Calculations on SnSi4C5 (R3m) with GFN1-xTB (tight binding) yield a hole effective mass (harmonic mean over directions) of 1.156 mₑ, a G_VRH of 121.5 GPa, a VRH Young's modulus of 303.2 GPa, a second-order elastic constant C11 of 396.7 GPa and a second-order elastic constant C12 of 128.3 GPa.
With GFN1-xTB (tight binding), we obtain for Ag4CdHgBr8 (Amm2) a cell volume per atom of 34 A^3/atom.
With LDA, we obtain for La3Rh2NiSn3 (P-62m) a DOS near E_F (about ±0.2 eV) of 0.568 states/eV per atom.
With TM, we obtain for BaPbPCl (R3m) an electron effective mass of 0.30 mₑ.
Calculations on HRhS2 (Pmn2_1) (+1.6% (010) biaxial strain, out-of-plane dimension fixed) with sX-LDA (remark: doubtful: the k-points may have missed a band edge, or a crossing of bands) yield a computed direct band gap of 1.596 eV.
With r2SCAN+rVV10, we obtain for C5H3Br2N (Fmm2) a computed direct band gap of 3.964 eV.
With HSE12s, we obtain for Mn2HfTeO8 (Cmmm) a computed band gap of 0.0 eV.
Calculations on Cs2Na2ZrSe4 (C222) with PBEsol (remark: doubtful) yield an electron effective mass of 0.50 mₑ.
Calculations on LuInAl2O6 (P4/mmm) (fixed LuBiAl2O6 cell) with PBEsol yield a computed band gap of 0.0 eV.
Calculations on RbKCdO2 (I4mm) (+3% (001) biaxial strain, out-of-plane dimension fixed) with PBEsol+D3(BJ) yield an electron effective mass of 0.63 mₑ.
With RS-DDH, we obtain for K2Na3Br5 (C2/m) a computed band gap of 6.9 eV.
With MS-PBEl, we obtain for Hg2Sn2AsSb3 (Amm2) (remark: doubtful: it includes the strain energy of another functional's geometry) a ΔH_f of 0.0 eV atom⁻¹.
With HSE06, we obtain for UPd2Ge2 (I4/mmm) (remark: not the ground state) a computed band gap of 0.0 eV.
With HSE06+D3(BJ), we obtain for PdNb2Se6 (C2/m) (under biaxial strain of -1.5% in the (100) plane) a DOS near E_F (about ±0.2 eV) of 0.116 states/eV per atom.
With r²SCAN, we obtain for Sr2SnO4 (strontium orthostannate) (P4_2/ncm) (under biaxial strain of +1.2% in the (001) plane) an out-of-plane strain normal to (001) of -0.953 %.
With PBEsol, we obtain for MoPt4 (I4/m) (under biaxial strain of -1.2% in the (001) plane) a cell volume per atom of 15 A^3/atom.
Calculations on MnNiF6 (R-3) with PBEsol yield a magnetic moment per atom of 0.6 Bohr magnetons per atom. When it is measured, the saturation moment per atom is 0.569 μB (LiSbF6 type, 4.2 K, magnetization vs 1/H).
Calculations on CsGdO2 (P63/mmc) with PBEsol yield a theoretical density of 7.211 g/cm³, a mean nearest-neighbor separation of 2.522 Å, a lattice parameter a of 3.560 Å, a length of lattice vector c of 13.52 Å and a ⟨d⟩ from the O site to its 3 NNs of 2.347 Å.
With HSE06, we obtain for MnRu2Sb (Fm-3m) a magnetic moment per atom of 1.1 Bohr magnetons per atom.
Calculations on Lu2TeS (R-3m) with r²SCAN yield a ΔH_f of -1.7 eV atom⁻¹.
With rev-vdW-DF2, we obtain for VSn2Pt2Te10 (P-3m1) a DOS near E_F (about ±0.4 eV) of 0.596 states/eV per atom, a spin polarisation near the Fermi level of 26.19 % and a maximum local spin moment of 1.740 μ_B.
With PET-OMAD-S (machine-learned potential), we obtain for WHf2Si2C5 (R3m) a ΔH_f of 0.1 eV atom⁻¹.
With rev-vdW-DF2, we obtain for NbMoTe4 (R3m) (under 1.5 GPa pressure) a cell volume per atom of 25 A^3/atom.
Calculations on Ba2Sc2O5 (C2/m) (on the lattice of Sr2Sc2O5) with HSE06 yield a computed band gap of 4.7 eV.
With r²SCAN, we obtain for PdZrF6 (R-3) (under 6 GPa pressure) a DOS near E_F (about ±0.2 eV) of 1.100 states/eV per atom.
With PET-OMAD-S (machine-learned potential), we obtain for In3Ga3P2As4 (P3m1) a softest optical mode frequency at q = 0 (negative if unstable) of 31.79 1/cm.
Calculations on CrAl3 (I4/mmm) with r2SCAN+rVV10 (remark: not the ground state) yield a magnetic moment per atom of 0.6 Bohr magnetons per atom.
With GLLB-SC, we obtain for ZnSnSSe (P6_3mc) (under biaxial strain of +0.5% in the (0001) plane) a hole effective mass (harmonic mean over directions) of 0.651 mₑ.
With HSE03+SOC, we obtain for BeCu3Te4 (P-43m) a ν_VRH of 0.392, a longitudinal sound speed in the polycrystalline material of 3.489 km/s, an aggregate shear-wave velocity V_S of 1.472 km/s and an elastic Debye temperature θ_D of 170.5 K.
With MS2, we obtain for Hf4ZrRh (P4/mmm) (remark: doubtful: it includes the strain energy of another functional's geometry) a ΔH_f of -0.3 eV atom⁻¹.
With HSE06, we obtain for AuIn (Pnma) (+3.6% uniaxial strain along [100]) a DOS near E_F (about ±0.2 eV) of 0.255 states/eV per atom and a σ_uniaxial (tensile > 0) of 1.436 GPa.
Calculations on Na5CuO2Te (P4/mmm) with HSE06 yield a cell volume per atom of 21 A^3/atom.